(11-20)-oriented Ge<sub>2</sub>Sn surface (P-3m1, #164), slab thickness 4.2 Å, H-passivated
functional: r2SCAN
remark: doubtful: it includes the strain energy of another functional's geometry
surface energy relative to the bulk and H2 molecules: 0.358 J/m²

lonsdaleite (carbon), (10-11) surface plane, slab thickness 4.8 Å, H-passivated
functional: PBE
surface energy relative to the bulk and H2 molecules: -0.949 J/m²

(11-20)-oriented SnGeSi<sub>4</sub> surface (P3m1, #156), slab thickness 8.1 Å, H-passivated
functional: PET-OMat-S (machine-learned potential)
surface energy relative to the bulk and H2 molecules: 0.065 J/m²

(100)-oriented Ge<sub>2</sub>Si surface (Pmn2<sub>1</sub>, #31), slab thickness 7.8 Å, H-passivated
functional: LDA
surface energy relative to the bulk and H2 molecules: 0.228 J/m²

(100)-oriented Si<sub>3</sub>GeSn<sub>2</sub> surface (Imm2, #44), slab thickness 4.1 Å, H-passivated
functional: r2SCAN
surface energy relative to the bulk and H2 molecules: 0.212 J/m²

zinc-blende SiGe (F-43m), (110) surface, 7.8 Å film, hydrogen-capped
functional: PBE
surface energy relative to the bulk and H2 molecules: 0.233 J/m²

(100)-oriented GeSi<sub>5</sub> surface (I-4m2, #119), slab thickness 3.9 Å, H-passivated
functional: r2SCAN
remark: doubtful: it includes the strain energy of another functional's geometry
surface energy relative to the bulk and H2 molecules: 0.174 J/m²

(001)-oriented ordered Sn<sub>0.5</sub>Ge<sub>0.25</sub>Si<sub>0.25</sub> surface (C2/m, #12), slab thickness 7.5 Å, H-passivated
functional: PBE+D3
remark: doubtful: it includes the strain energy of another functional's geometry
surface energy relative to the bulk and H2 molecules: 0.799 J/m²

(110)-oriented α-tin surface (Fd-3m, #227), slab thickness 9.4 Å, H-passivated
functional: r2SCAN
remark: doubtful: it includes the strain energy of another functional's geometry
surface energy relative to the bulk and H2 molecules: 0.485 J/m²

(10-10)-oriented 2H-silicon carbide surface, slab thickness 5.3 Å, H-passivated
functional: r2SCAN+D4
remark: doubtful: it includes the strain energy of another functional's geometry
surface energy relative to the bulk and H2 molecules: 0.151 J/m²

4H-Ge (P63/mmc), (10-10) surface, 3.5 Å film, hydrogen-capped
functional: PBEsol
surface energy relative to the bulk and H2 molecules: 0.267 J/m²

diamond cubic Si (Fd-3m), (001) surface, 9.6 Å film, hydrogen-capped
functional: PET-OMat-S (machine-learned potential)
surface energy relative to the bulk and H2 molecules: 0.384 J/m²

(11-20)-oriented ordered Sn<sub>0.25</sub>Ge<sub>0.75</sub> surface (R3m, #160), slab thickness 6.3 Å, H-passivated
functional: LDA
remark: doubtful: it includes the strain energy of another functional's geometry
surface energy relative to the bulk and H2 molecules: 0.200 J/m²

(100)-oriented Ge<sub>5</sub>Si surface (Imm2, #44), slab thickness 4.0 Å, H-passivated
functional: LDA
surface energy relative to the bulk and H2 molecules: 0.121 J/m²

(100)-oriented SnSi<sub>2</sub> surface (I-4m2, #119), slab thickness 8.2 Å, H-passivated
functional: LDA
remark: doubtful: it includes the strain energy of another functional's geometry
surface energy relative to the bulk and H2 molecules: 0.171 J/m²

(100)-oriented ordered Ge<sub>0.25</sub>Si<sub>0.75</sub> surface (Pmn2<sub>1</sub>, #31), slab thickness 11.6 Å, H-passivated
functional: PET-OMAD-S (machine-learned potential)
surface energy relative to the bulk and H2 molecules: 0.180 J/m²